Calculated properties

formula	case	theory	remark	tensile (+) or compressive (−) surface stress along the cell's 5.04 Å axis [N/m]	surface stress component perpendicular to the 5.04 Å axis (positive in tension) [N/m]	magnitude of the surface shear stress along the 5.04 Å cell edge [N/m]
Pca2_1 HfO2 (110) slab in vacuum (8 cation layers)	polar axis [001], H2O-covered surfaces (3 H2O/36 Å² each)	r2SCAN+rVV10	not checked against measurements	-0.67	-0.78	0.00